Simulation summary

r²SCAN+U gives PdCrF6 in No. 148 an electron effective mass in the ab plane of 6.3 m0 and an electron effective mass along [001] of 5.6 m0.
r²SCAN+rVV10 gives Sr2MgSb2 in No. 36 an electron effective mass along a of 0.15 m0, an electron effective mass along [001] of 0.71 m0 and an effective mass of electrons along the crystallographic b axis of 0.79 m0.
r²SCAN predicts that Li3LaNp2S6 in No. 12 has an effective mass of electrons along the crystallographic b axis of 0.50 m0, an effective mass m_n* for electrons 10° away from [101] of 0.57 m0 and an effective mass m_n* for electrons 14° away from [10−1] of 0.69 m0.
r²SCAN+rVV10 gives Tl2GeOS2 in P-1 a m_e* at 24° from the (010) plane normal of 0.32 m0, an electron effective mass m_e* at 17° from a of 0.71 m0 and an effective mass m_n* for electrons 22° away from [1−1−1] of 1.2 m0.